First-principles data

monoclinic C14H15NO5S in Cc by r²SCAN+rVV10 shifted to the HSE06 gap => refractive index at 589 nm at 23° to the c axis 1.58, index of refraction along b at a wavelength of 589 nm 1.86, real part of the refractive index at 589 nm with the electric field 63° off the a axis 2.08
orthorhombic K2NaNpO5 in Immm by r²SCAN shifted to the HSE06 gap => refractive index n_a at 589 nm 1.87, index of refraction along b at a wavelength of 589 nm 1.89, refractive index n in the crystallographic c direction at λ = 589 nm 1.90
Ti2V4O9 in P-3c1 by r²SCAN+U shifted to the HSE06 gap => RI at 589 nm (polarization ⊥ c) 3.38, refractive index n in the crystallographic c direction at λ = 589 nm 1.59
monoclinic AsBa2BiZn in P21/m by r²SCAN shifted to the HSE06 gap + SOC => index of refraction along b at a wavelength of 589 nm 2.90, refractive index n in the crystallographic c direction at λ = 589 nm 3.34, refractive index at 589 nm normal to the bc plane 3.72
rhombohedral F6PbTl2Zn in R-3 by r²SCAN shifted to the HSE06 gap => RI at 589 nm (polarization ⊥ c) 1.86, refractive index n in the crystallographic c direction at λ = 589 nm 1.89
monoclinic Br2CN2SrYb in Cm by r²SCAN shifted to the HSE06 gap => refractive index at 589 nm at 22° to the c axis 1.85, index of refraction along b at a wavelength of 589 nm 1.86, real part of the refractive index at 589 nm with the electric field 15° off the a axis 2.09
tetragonal Bi2ClO4Y in P4/mmm by r²SCAN shifted to the HSE06 gap => RI at 589 nm (polarization ⊥ c) 2.32, refractive index n in the crystallographic c direction at λ = 589 nm 2.24
tetragonal Br2Cl5Mg2Rb3 in I4/mmm by r²SCAN+rVV10 shifted to the HSE06 gap => RI at 589 nm (polarization ⊥ c) 1.70, refractive index n in the crystallographic c direction at λ = 589 nm 1.72